First-principles data

* monoclinic Ag₄WO₅ (C2/m, monoclinic): HSE06 volume 15.8 A^3/atom
* monoclinic Fe₃Rh₄ (C2/m, monoclinic): r2SCAN max. atomic moment 3.28 μ_B, saturation magnetic polarisation Js 1.69 T, unsigned degree of spin polarisation at EF 45 %, FM stabilisation energy against the most favourable competing order 189 meV per magnetic atom
* orthorhombic HfRu₂Se₆ (Pnnm, orthorhombic): r²SCAN+rVV10 volume 20.2 A^3/atom
* triclinic PtTiF₄ (P-1, triclinic): r²SCAN+U volume 12.9 A^3/atom